Calculated properties

DFT (r2SCAN) run on KGaS2 [C2] finished: mean Ga–neighbor distance (4 nearest neighbors) = 2.286 Å
OFR2 run on TaNb2WGa2 [P4mm], 1 + 1 superlattice finished: ΔEf = -0.13 eV atom⁻¹